Computed values

formula, symmetry, theory, avg. NN distance at the Cs site (9 neighbors) [Å]
monoclinic CsSiH3, "P21/m, #11", r2SCAN meta-GGA, 3.182